{"formula": "LaMgNi", "sg": "P-62m", "xc": "r2SCAN meta-GGA", "net magnetic moment μ [μB per atom]": 0.00}
{"formula": "BiPO4", "sg": "P21/m", "xc": "r2SCAN+rVV10", "net magnetic moment μ [μB per atom]": 0.00}
{"formula": "MoAl6", "sg": "Cmcm", "xc": "r2SCAN meta-GGA", "net magnetic moment μ [μB per atom]": 0.00}
{"formula": "PbLa2S3F2", "sg": "P4/nmm", "xc": "r2SCAN meta-GGA", "net magnetic moment μ [μB per atom]": 0.00}
{"formula": "LuPtSn", "sg": "F-43m", "xc": "r2SCAN+rVV10", "net magnetic moment μ [μB per atom]": 0.00}
{"formula": "RaPdP", "sg": "P213", "xc": "DFT (PBEsol)", "net magnetic moment μ [μB per atom]": 0.00}
{"formula": "Sr2ScSbO6", "sg": "C2/m", "xc": "DFT (PBEsol)", "net magnetic moment μ [μB per atom]": 0.00}
{"formula": "BiCdSbO6", "sg": "P312", "xc": "r2SCAN+rVV10", "net magnetic moment μ [μB per atom]": 0.00}
{"formula": "GeSi6C7", "sg": "Cmc21", "xc": "r2SCAN meta-GGA", "net magnetic moment μ [μB per atom]": 0.00}
{"formula": "Ti3As2S6", "sg": "R-3m", "xc": "r2SCAN+rVV10", "net magnetic moment μ [μB per atom]": 0.00}
{"formula": "ZnBeTe2", "sg": "Pmc21", "xc": "r2SCAN+rVV10", "net magnetic moment μ [μB per atom]": 0.00}
{"formula": "La2TeBr2", "sg": "P-3m1", "xc": "vdW-DF3-opt2", "net magnetic moment μ [μB per atom]": 0.00}
{"formula": "MoAlB MAB phase", "sg": "Cmcm", "xc": "r2SCAN meta-GGA", "net magnetic moment μ [μB per atom]": 0.00}
{"formula": "LaPdCu4", "sg": "Cmmm", "xc": "r2SCAN meta-GGA", "net magnetic moment μ [μB per atom]": 0.00}
{"formula": "LiBiO2", "sg": "P4/nmm", "xc": "HSE06+D3", "net magnetic moment μ [μB per atom]": 0.00}
{"formula": "AgCl", "sg": "P63/mmc", "xc": "r2SCAN+rVV10", "net magnetic moment μ [μB per atom]": 0.00}
{"formula": "KTeF5", "sg": "P4/nmm", "xc": "r2SCAN meta-GGA", "net magnetic moment μ [μB per atom]": 0.00}
{"formula": "ThIrGe3", "sg": "I4mm", "xc": "r2SCAN meta-GGA", "net magnetic moment μ [μB per atom]": 0.00}
{"formula": "Cu2HfTe3", "sg": "C2/m", "xc": "r2SCAN+rVV10", "net magnetic moment μ [μB per atom]": 0.00}
{"formula": "CaGeCl6", "sg": "P312", "xc": "vdW-DF-cx", "net magnetic moment μ [μB per atom]": 0.00}
{"formula": "Rb3GaTe3", "sg": "C2/m", "xc": "r2SCAN meta-GGA", "net magnetic moment μ [μB per atom]": 0.00}
{"formula": "Sc2MgPo2Te2", "sg": "R-3m", "xc": "DFT (PBEsol)", "net magnetic moment μ [μB per atom]": 0.00}
{"formula": "NaLi3I3Cl", "sg": "Pm-3m", "xc": "HSE06 hybrid DFT", "net magnetic moment μ [μB per atom]": 0.00}
{"formula": "ZnAlSbI", "sg": "P-3m1", "xc": "r2SCAN+D4", "net magnetic moment μ [μB per atom]": 0.00}
{"formula": "Cs3ScBr6", "sg": "C2/c", "xc": "r2SCAN+rVV10", "net magnetic moment μ [μB per atom]": 0.00}
{"formula": "BaZrGe3O9", "sg": "P-6c2", "xc": "r2SCAN meta-GGA", "net magnetic moment μ [μB per atom]": 0.00}
{"formula": "CsPt2P2", "sg": "I4/mmm", "xc": "r2SCAN meta-GGA", "net magnetic moment μ [μB per atom]": 0.00}
{"formula": "PtRhF5", "sg": "C2/c", "xc": "r2SCAN meta-GGA", "net magnetic moment μ [μB per atom]": 0.00}
{"formula": "LiCu2I3", "sg": "P3m1", "xc": "r2SCAN+rVV10", "net magnetic moment μ [μB per atom]": 0.00}
{"formula": "BaMgSiO4", "sg": "P63", "xc": "r2SCAN meta-GGA", "net magnetic moment μ [μB per atom]": 0.00}
{"formula": "CaMg2Al20", "sg": "P4/nmm", "xc": "r2SCAN meta-GGA", "net magnetic moment μ [μB per atom]": 0.00}
{"formula": "GaAl3Sb4", "sg": "P-43m", "xc": "r2SCAN+D4", "net magnetic moment μ [μB per atom]": 0.00}